Calculated properties

- columbite-type Nb₂CdO₆, face: (1 1 0): r2SCAN η_OER 0.98 V, free energy change from *OH to *O 2.21 eV, OH* binding free energy ΔG_OH 1.95 eV
- LaRhGe (Pnma): PBEsol ΔEf -0.92 eV/atom
- orthorhombic Sn₃Mg₇O₂(010) slab (Cmmm): RPBE Ead of N using RPBE 0.11 eV
- orthorhombic Zr₂Se (Pnnm): r2SCAN bulk elastic modulus 125 GPa
- Co8ScO4(PO4)3F4 (P1): r²SCAN+U volume 11.4 Å³/atom
- orthorhombic Ni₃Er₂Si₅ (Ibam): r2SCAN modulus of rigidity 83 GPa, Young modulus 209 GPa
- orthorhombic Sn₂In₂CuAgS₈ (Imm2): r²SCAN+rVV10 modulus of rigidity 28 GPa, Young modulus 75 GPa
- orthorhombic In₂Au₃Ca (Pnma), non-spin-polarized: r2SCAN ΔEf -0.47 eV/atom
- rhombohedral GeSbTe₃ (R-3): r²SCAN+rVV10 modulus of rigidity 15 GPa, Young modulus 37 GPa
- monoclinic Ti₁₀O₁₃ (C2/m): PBEsol ρ 5.08 g/cm^3, ΔE vs. competing phases 28 meV atom⁻¹, density of states at the Fermi level 0.37 per eV per atom
- V3Si2O8 (P21/c): HSE06 computed minimum vertical gap between the valence and conduction bands 0.70 eV
- CdS2O7 (P21/c): HSE06 computed band-gap energy 6.32 eV